{"compound": "RP-type layered perovskite Ca3Zr2O7", "system": "stress-free", "method": "r²SCAN+rVV10", "remark": "not checked against measurements", "energy relative to 2 perovskite CaZrO3 + 1 rock-salt CaO [meV per formula unit]": 286.8}